Simulation summary

Compound	Symmetry	Case	Functional	Remark	Result
homogeneous gas-phase silylation step Pt(CH2CHCH2)2 + Si2H6 → Pt(CH2CHCH2)(SiH3) + SiH3CH2CHCH2	-	-	ωB97X-D3(BJ)	-	entropy change at 298 K and 1 bar from the separated reactants to the singlet activated complex of step 2 of 2 -162.7 J/(mol K); ZPE(TS) − ΣZPE(separated reactants) for step 2 of 2 on the singlet path 7.4 kJ mol⁻¹
clean Al(111)	-	Cl atom (in Cl4Mo; bonded to Mo; one of 2 alike) of the adsorbed product of the step MoCl5 → MoCl4* + Cl*, 0.91 nm⁻² coverage	r2SCAN ΔSCF on r2SCAN+rVV10 geometries	not checked against measurements; the product may have lower forms	Cl 2p3/2 core-electron binding energy shift (ΔCEBE) relative to Cl bound to H in an isolated HCl molecule once the adsorbate-free substrate's work function is added -5.28 eV; initial-state term of ΔEB(Cl 2p3/2) relative to Cl attached to H in HCl gas, after adding the work function Φ of the adsorbate-free surface -1.11 eV; final-state relaxation contribution to the Cl 2p3/2 chemical shift from chlorine bonded to hydrogen in the free HCl molecule, vacuum-referenced by adding the adsorbate-free surface's work function -4.17 eV
antipolar orthorhombic (Pbca) Hf0.5Zr0.5O2 with Ti on 18.8% of the cation sites	-	stress-free, one quasi-random Hf13Zr13Ti6O64 cell	r2SCAN+rVV10	not checked against measurements	shortest axis of the pseudocubic unit cell 4.951 Å; length of the middle pseudocubic axis 5.019 Å; length of the longest pseudocubic cell edge 5.188 Å
amorphous TiO2 with 4.1 OH per nm²	-	TiCl4 adsorbed on a full inhibitor layer of butanethiol (bound by BuSH + OH* → C4H9S* + H2O; 2.7 per nm²), less one molecule per cell,, 1.46 nm² cell, gas at 10 Pa	transition-state theory on optB88-vdW//r2SCAN+rVV10	not checked against measurements; one patch of a glass that a learned potential made; with estimated vibrations	log10 of the equilibrium fractional coverage by the intact molecule at 250 °C, ignoring reactions 0.0
Al(CH3)F2 adsorbed on Rh(111)	-	-	optB88-vdW//rev-vdW-DF2	the same calculation in rev-vdW-DF2 missed its lab check on binding energies; some starts fell apart, so it may be short-lived	free energy of adsorption with harmonic vibrational contributions at 200 °C and 10 Pa 0.01 eV; free energy of adsorption with harmonic vibrational contributions at 300 °C and 10 Pa 0.26 eV; free energy of adsorption with harmonic vibrational contributions at 400 °C and 10 Pa 0.51 eV
amorphous 2:1:2 indium-gallium-zinc oxide	-	O atom (neighbours Ga at 1.95 Å (which has 5 O), Zn at 1.99 Å (3 O), Zn at 2.10 Å (6 O), Zn at 2.25 Å (5 O); 3.06 Å from the defect) at an O vacancy holding one H (charge 0; as H on metal; the missing O was bonded to 2 In and 2 Zn; nearest metals Zn at 1.9 Å, In at 2.1 Å, In at 2.3 Å, Zn at 2.4 Å and Ga at 2.7 Å)	DFT-r2SCAN	not checked against measurements; a learned potential made the glass; it may ionize in a larger cell; this form is never the stable one in HSE06	¹⁷O Fermi contact term -76.0 MHz; smallest-magnitude principal value of the ¹⁷O hyperfine tensor -60.0 MHz; intermediate-magnitude ¹⁷O A-tensor principal component -60.0 MHz; largest-magnitude principal value of the ¹⁷O hyperfine tensor -108 MHz
wurtzite-structure GaN with 33.3% of its cation sites occupied by In	-	biaxially strained (+1%) (0001) film, single Ga32In16N48 SQS, coherent polarization reversal through the layered hexagonal phase	DFT-PBEsol	the same calculation in r2SCAN+rVV10 missed its lab check; real films switch at far lower fields	intrinsic switching field from the maximum slope of the energy path, forward 35.8 MV/cm; homogeneous-switching coercive field from the path's steepest slope, backward 36.5 MV/cm
free pair of neutral iron and selenium atoms	-	head-on impact, CM-frame energies, lowest electronic state obtained	scalar-relativistic CCSD(T)	not checked against measurements	turning-point distance for a collision energy of 1 eV 1.682 Å; turning-point distance for a collision energy of 3 eV 1.611 Å; turning-point distance for a collision energy of 10 eV 1.459 Å; turning-point distance for a collision energy of 30 eV 1.255 Å; turning-point distance for a collision energy of 300 eV 0.787 Å; turning-point distance for a collision energy of 1000 eV 0.558 Å
+2 charge state of a peroxide created by self-trapping of holes in a-In-Ga-O (In-to-Ga ratio of 1 to 5)	-	within a few Å of an O site at EV, initially d(O–Ga) = 1.86 Å and d(O–In) = 2.03, 2.13 Å	DD-PBE0	a learned potential made the glass; not checked against measurements, and a related check on crystals missed; one site in one model	transition level (+2/0) below Ec 2.44 eV; transition level (+2/0) above Ev 1.78 eV
diamond cubic Si	-	Au at a substitutional site complexed with interstitial C, charge 0, spin 3/2, about Cs symmetry, nucleus: Si with 4 Si at 2.34 to 2.36 Å, 3.2 Å from the atom with the most spin, mean of 2 alike	DFT-HSE06	a state with opposed spins is lower; the ground state is unsure; the isotropic part lacks core polarization	²⁹Si isotropic hf coupling (Axx + Ayy + Azz)/3 -11.8 MHz; ²⁹Si dipolar hyperfine coupling T (A∥ = a_iso + 2T) -1.45 MHz
alpha-Al2O3	R-3c, no. 167	interstitial Ta	DFT-HSE06	a lower state may be missing; a further charge may be stable; this method missed its lab check	lowest thermodynamically stable charge state -3 e
SiBr3Cl(ads) → SiBr3(ads) + Cl(ads) on Si-terminated tetragonal WSi2(112)	-	-	RPBE//rev-vdW-DF2	-	transition-state energy relative to the gas-phase reactant 1.00 eV
clean Ir(111)	-	C atom (in C14H17Ru; bonded to H, 2 C and Ru, and to Ir of the surface) of the adsorbed product of the step Ru(EtCp)2 → C14H17Ru* + H* (Ru(EtCp)2 dissociates at a C-H bond of an ethyl's CH3), 0.98 nm⁻² coverage	PBEsol ΔSCF on r2SCAN+rVV10 geometries	its lab check passed, but had no case like this; the product may have lower forms	C 1s core-level binding energy relative to EF (calibrated against one experimental peak) 284.63 eV
a-SiO2 with an OH site density of 4.1 sites/nm²	-	tetrakis(dimethylamido)hafnium adsorbed on a full inhibitor layer of trimethoxy(propyl)silane (bound by Si(nPr)(OMe)3 + H* → SiC5H13O2* + CH4O; 2.8 per nm²), 1.45 nm² surface unit cell	transition-state theory on ωB97M-V//r2SCAN+rVV10	not checked against measurements; one patch of a glass that a learned potential made; the slab has a lower form; with estimated vibrations	lg(k_des/s⁻¹), molecular desorption, T = 150 °C 11.3; lg(k_des/s⁻¹), molecular desorption, T = 250 °C 12.8
m-HfO2	-	O vacancy complexed with an O vacancy, charge -1, spin 1/2, on the O site with 4 Hf at a mean 2.20 Å and the O site with 4 Hf at a mean 2.20 Å, about Ci symmetry, nucleus: Hf with 6 O at 2.05 to 2.26 Å, 3.42 Å from the atom with the most spin, mean of 2 alike	PBEsol on HSE06 geometries	hardly checked against measurements for such a metal; the orbital term is left out, and may be large; the isotropic part lacks core polarization	isotropic component of the ¹⁷⁷Hf hyperfine tensor 5.91 MHz; dipolar ¹⁷⁷Hf hyperfine coupling constant T (A∥ = a_iso + 2T) 1.47 MHz
ZrHfO4	P21, no. 4	Y at the Zr position, ordered phase of the alloy	r2SCAN with HSE06 band edges + a polaron self-interaction correction	the carriers may be the host's own; a charge may not be stable; less sure for a partly filled d or f shell; the host's gap may be too narrow; the carriers probably lie mostly on the host's atoms; this method missed its lab check	donor level (+1/0) above Ev 0.57 eV; donor level (+1/0) below Ec 5.13 eV